Simulation summary

When the (110) surface of TiCo [Pm-3m] (8.3 Å film) is calculated with r²SCAN (remark: doubtful: it includes the strain energy of another functional's geometry), the specific surface energy is 2.22 J m-2.

When the (001) surface of Ta2NbC3 [Immm] (14.2 Å film) is calculated with GGA-PBE, the density of states within about 0.2 eV of the Fermi energy is 0.420 states/eV per atom.

When the (11-20) surface of CdHgSe2 [P3m1] (8.7 Å film) is calculated with GGA-PBEsol, the specific surface energy is 0.23 J m-2.

We ran r²SCAN on HfZrTiN3 [P3m1, No. 156] and found that its a is 3.159 Å, its lattice constant c is 7.693 Å, its density ρ is 8.979 g/cm3, its average nearest-neighbour interatomic distance is 2.205 Å and its smallest interatomic separation is 2.153 Å.

When O incorporated on the N sublattice (O_N) (site 3 of 3) in Ti3Nb2N5 [C2/m, No. 12] (1/15 substitution) is calculated with vdW-DF-cx, the density of states within about 0.4 eV of the Fermi energy is 0.415 states/eV per atom.

We ran PBEsol+D3 on Ga2AlAs2Sb(010) [Cm, No. 8] (film thickness 8.4 Å) and found that its valence band maximum below the vacuum level is 4.87 eV.

When Na2MgSn [P6_3/mmc, No. 194] ((0001) biaxial strain, ε∥ = +1.5%) is calculated with GGA-PBEsol, the calculated highest occupied to lowest unoccupied eigenvalue gap is 0.000 eV.

We ran r2SCAN+SOC on RuCuAl4(100) [I422, No. 97] (film thickness 8.9 Å) and found that its work function φ is 4.39 eV.

When MnS (manganese(II) sulfide) [I-4m2, No. 119] is calculated with r²SCAN, the highest spin moment of any atom is 4.127 Bohr magnetons. In the lab, MnS (α, Fm-3m) shows an ordered moment of 5 μB (for Mn, 4.2 K).

When the (100) facet of HfO2 (hafnia) [Pca2_1, No. 29] (film thickness 10.5 Å) is calculated with PW91 (remark: doubtful: the cells may differ in a second way, such as a distortion that only some of them made, so their differences needn't come from the stated change), the specific surface energy is 1.31 J m-2.

When a 2D slab of TiSn3S7Se is calculated with GGA-PBE, the valence band maximum below the vacuum level is 6.47 eV.

When GeZrO4(100) [Cmmm, No. 65] (film thickness 6.6 Å) is calculated with GGA-PBE, the specific surface energy is 0.55 J m-2.

When Lu2InSbO6 [R3] is calculated with MACE-MPA-0+D3(BJ) (machine-learned potential), the modulus of rigidity (Hill average) is 35.43 GPa, the Young's modulus E in the Hill approximation is 96.68 GPa, the maximum zone-centre phonon frequency ω_max of the modelled cell is 610.2 cm⁻¹, the ν (Hill average) is 0.364, the polycrystalline longitudinal sound velocity is 4.472 km/s and the S-wave velocity of the polycrystalline material is 2.065 km/s.

We ran TPSS on Si incorporated on the As sublattice (Si_As) (site 2 of 3) in W2As3 [C2/m, No. 12] (x_Si = 8.33%) and found that its density of states within about 0.4 eV of the Fermi energy is 0.407 states/eV per atom.

When KAlTe2(101) [I4/mcm, No. 140] (film thickness 5.3 Å) is calculated with HSE06@PBE, the calculated band-gap energy is 3.03 eV.

We ran r²SCAN on CdZn5O6 [P3m1, No. 156] and found that its ΔEf is -1.53 eV per atom.